According to full matrix elements in PBEsol, on HSE06's bands, NiAs-type BaO in P6_3/mmc (carriers: electrons) has an electron mobility calculated with full electron–phonon matrix elements of 37 cm² V⁻¹ s⁻¹.